RuCl4 adsorbed on Ru/Si-terminated CsCl-type RuSi(110); detailed balance with unit sticking on RPBE//rev-vdW-DF2 (remark: the same calculation in rev-vdW-DF2 missed its lab check on binding energies); log10 of the desorption rate constant in s⁻¹ at 200 °C: -5.8; log10 of the desorption rate constant in s⁻¹ at 300 °C: -1.7; log10 of the desorption rate constant in s⁻¹ at 400 °C: 1.2
CH3CCH on a C54 TiSi2(131) surface terminated by both Si and Ti atoms (indexed with a < b < c); detailed balance with unit sticking on rev-vdW-DF2 (remark: this method missed its lab check on binding energies); log10 of the desorption rate constant in s⁻¹ at 200 °C: -11.1; log10 of the desorption rate constant in s⁻¹ at 300 °C: -6.1; log10 of the desorption rate constant in s⁻¹ at 400 °C: -2.6
cyclo[CH(SiI3)CHCHCHCH] adsorbed on Si-terminated tetragonal MoSi2(112); detailed balance with unit sticking on rev-vdW-DF2 (remark: this method missed its lab check on binding energies); log10 of the desorption rate constant in s⁻¹ at 200 °C: -2.3; log10 of the desorption rate constant in s⁻¹ at 300 °C: 1.6; log10 of the desorption rate constant in s⁻¹ at 400 °C: 4.3
AlHBr2/Mo(110); detailed balance with unit sticking on rev-vdW-DF2 (remark: this method missed its lab check on binding energies; some starts fell apart, so it may be short-lived); log10 of the desorption rate constant in s⁻¹ at 200 °C: -13.4; log10 of the desorption rate constant in s⁻¹ at 300 °C: -8.2; log10 of the desorption rate constant in s⁻¹ at 400 °C: -4.5
HCHO adsorbed on Ni-terminated δ-Ni2Si(100) (axes b < a < c); detailed balance with unit sticking on RPBE//rev-vdW-DF2 (remark: the same calculation in rev-vdW-DF2 missed its lab check on binding energies); log10 of the desorption rate constant in s⁻¹ at 200 °C: 12.9; log10 of the desorption rate constant in s⁻¹ at 300 °C: 13.6; log10 of the desorption rate constant in s⁻¹ at 400 °C: 14.0
cyclo[C(CH2CH3)CH2CH2CH2CH2CH] adsorbed on Ru(10-11); detailed balance with unit sticking on r²SCAN+rVV10//rev-vdW-DF2 (remark: the same calculation in rev-vdW-DF2 missed its lab check on binding energies); log10 of the desorption rate constant in s⁻¹ at 200 °C: -3.7; log10 of the desorption rate constant in s⁻¹ at 300 °C: 0.1; log10 of the desorption rate constant in s⁻¹ at 400 °C: 2.7
Al(C2H5)I2 on the Al-terminated (110) surface of Al3Ti; detailed balance with unit sticking on r²SCAN+rVV10//rev-vdW-DF2 (remark: the same calculation in rev-vdW-DF2 missed its lab check on binding energies); log10 of the desorption rate constant in s⁻¹ at 200 °C: -4.2; log10 of the desorption rate constant in s⁻¹ at 300 °C: -0.4; log10 of the desorption rate constant in s⁻¹ at 400 °C: 2.3
AlH2(EtCp) adsorbed on Al/Co-terminated CoAl(110); detailed balance with unit sticking on r²SCAN+rVV10//rev-vdW-DF2 (remark: the same calculation in rev-vdW-DF2 missed its lab check on binding energies; some starts fell apart, so it may be short-lived; the slab's lower magnetic state isn't used); log10 of the desorption rate constant in s⁻¹ at 200 °C: -29.1; log10 of the desorption rate constant in s⁻¹ at 300 °C: -20.5; log10 of the desorption rate constant in s⁻¹ at 400 °C: -14.5
atomic Zn adsorbate/Rh(111) system; detailed balance with unit sticking on optB88-vdW//rev-vdW-DF2 (remark: the same calculation in rev-vdW-DF2 missed its lab check on binding energies); log10 of the desorption rate constant in s⁻¹ at 200 °C: -3.3; log10 of the desorption rate constant in s⁻¹ at 300 °C: -0.3; log10 of the desorption rate constant in s⁻¹ at 400 °C: 1.8
adsorbed cyclic C(CHCH3)CHCHCHCH on the IrAl(110) surface exposing both Al and Ir; detailed balance with unit sticking on optB88-vdW//rev-vdW-DF2 (remark: the same calculation in rev-vdW-DF2 missed its lab check on binding energies); log10 of the desorption rate constant in s⁻¹ at 200 °C: -4.1; log10 of the desorption rate constant in s⁻¹ at 300 °C: -0.2; log10 of the desorption rate constant in s⁻¹ at 400 °C: 2.6
CH3NCH2/RhSi(011) (MnP-type, Si-terminated, axes b < a < c); detailed balance with unit sticking on optB88-vdW//rev-vdW-DF2 (remark: the same calculation in rev-vdW-DF2 missed its lab check on binding energies); log10 of the desorption rate constant in s⁻¹ at 200 °C: 1.7; log10 of the desorption rate constant in s⁻¹ at 300 °C: 4.2; log10 of the desorption rate constant in s⁻¹ at 400 °C: 6.0
adsorbed Cl atom on TiN(100) with mixed N–Ti termination; detailed balance with unit sticking on r²SCAN+rVV10//rev-vdW-DF2 (remark: the same calculation in rev-vdW-DF2 missed its lab check on binding energies); log10 of the desorption rate constant in s⁻¹ at 200 °C: -30.2; log10 of the desorption rate constant in s⁻¹ at 300 °C: -22.5; log10 of the desorption rate constant in s⁻¹ at 400 °C: -17.1
HN(CH3)2 adsorbed on Ti5Si3(0001) exposing both Si and Ti atoms; detailed balance with unit sticking on RPBE//rev-vdW-DF2 (remark: the same calculation in rev-vdW-DF2 missed its lab check on binding energies; the program warned about an electronic state); log10 of the desorption rate constant in s⁻¹ at 200 °C: 10.7; log10 of the desorption rate constant in s⁻¹ at 300 °C: 11.7; log10 of the desorption rate constant in s⁻¹ at 400 °C: 12.4
SiCl4 adsorbed on Si-terminated Mo5Si3(110); detailed balance with unit sticking on optB88-vdW//rev-vdW-DF2 (remark: the same calculation in rev-vdW-DF2 missed its lab check on binding energies); log10 of the desorption rate constant in s⁻¹ at 200 °C: 10.8; log10 of the desorption rate constant in s⁻¹ at 300 °C: 11.6; log10 of the desorption rate constant in s⁻¹ at 400 °C: 12.1
Ir(Me-amd)(CO)2 adsorbed on Si-terminated IrSi(011) (axes b < a < c), Me-amd: N,N'-dimethylacetamidinate; detailed balance with unit sticking on optB88-vdW//rev-vdW-DF2 (remark: the same calculation in rev-vdW-DF2 missed its lab check on binding energies); log10 of the desorption rate constant in s⁻¹ at 200 °C: -14.6; log10 of the desorption rate constant in s⁻¹ at 300 °C: -8.4; log10 of the desorption rate constant in s⁻¹ at 400 °C: -4.0
Si(CH3)3(N(CH3)2)/W(110); detailed balance with unit sticking on rev-vdW-DF2 (remark: this method missed its lab check on binding energies); log10 of the desorption rate constant in s⁻¹ at 200 °C: 7.0; log10 of the desorption rate constant in s⁻¹ at 300 °C: 9.0; log10 of the desorption rate constant in s⁻¹ at 400 °C: 10.4